{"formula": "WMo2VS8", "sg": "Imm2", "xc": "LDA", "DOS within ~0.4 eV of E_F [states/eV per atom]": 0.274}
{"formula": "NdC3O6H3", "sg": "R3m", "xc": "PBEsol", "remark": "doubtful", "DOS within ~0.4 eV of E_F [states/eV per atom]": 0.653}
{"formula": "ZrCoAs", "sg": "P4_2/mmc", "xc": "PBE", "DOS within ~0.4 eV of E_F [states/eV per atom]": 0.729, "E − E(F-43m ordering) [meV/atom]": 439.6}
{"formula": "WMoN2", "sg": "P-6m2", "case": "+1.2% biaxial strain parallel to (0001)", "xc": "vdW-DF-C09", "DOS within ~0.4 eV of E_F [states/eV per atom]": 0.452}
{"formula": "TaTi3Zn2Si2", "sg": "Cmcm", "xc": "optB88-vdW", "DOS within ~0.4 eV of E_F [states/eV per atom]": 0.579}
{"formula": "W3VSe8", "sg": "P3m1", "xc": "PBE", "DOS within ~0.4 eV of E_F [states/eV per atom]": 0.163, "spin polarization around the Fermi energy [%]": -23.24, "largest local spin magnetic moment μ_spin [μ_B]": 1.036}
{"formula": "Ba2FeNbO6", "sg": "P4/mmm", "case": "P4/mmm order with 67% unlike pairs", "xc": "PBE", "DOS within ~0.4 eV of E_F [states/eV per atom]": 0.168, "spin polarization around the Fermi energy [%]": -40.10, "largest local spin magnetic moment μ_spin [μ_B]": 3.839}
{"formula": "W2Ta2SSe7", "sg": "P3m1", "xc": "r2SCAN", "DOS within ~0.4 eV of E_F [states/eV per atom]": 0.342}